Ca1 Ga1 Pt2 Sr1 (#44) / PBEsol / V/N 21.9 Å³/atom
CsRb2At3 (P-3m1) / HSE06 / V/N 58.1 Å³/atom
Ca1 Cu2 Pd1 (#160) / HSE06 / V/N 19.2 Å³/atom
ZrNi4Ga (F-43m) / PET-OMat-S (machine-learned potential) / V/N 13.0 Å³/atom
C4 Si1 Ti2 V1 (#156) / r2SCAN / V/N 11.9 Å³/atom
Cu2 S2 Se2 Sn1 Zn1 (#35) / WC / V/N 21.5 Å³/atom
Pt5 S3 Se5 Te2 (#156), at a pressure of 6 GPa / optB88-vdW / V/N 19.9 Å³/atom
γ-GeSi2N4, at a pressure of 2.5 GPa / r2SCAN / V/N 8.7 Å³/atom
Au1 In3 Sb4 (#121) / r2SCAN / V/N 33.7 Å³/atom
Cd1 Mg3 O4 (#156) / rMS-RPBEl / V/N 13.4 Å³/atom
Au2InAlSe4 (I-4) / PET-MAD-S 1.6 (machine-learned potential) / V/N 25.7 Å³/atom
Hg1 Mg2 Se5 Zn2 (#119), at a pressure of 1.5 GPa / r²SCAN+D4+SOC / V/N 24.5 Å³/atom
Hf2 S6 Zr1 (#8) / r2SCAN / V/N 22.8 Å³/atom
Au2 Nb5 Ta3 (#38), at a pressure of 4 GPa / PBEsol / V/N 17.0 Å³/atom
C1 N1 Sn2 Zr4 (#164) / LDA / V/N 16.8 Å³/atom
Ge2 Hf2 Nb1 Ta1 (#71) / r²SCAN+D3(BJ)-ATM+SOC / V/N 18.0 Å³/atom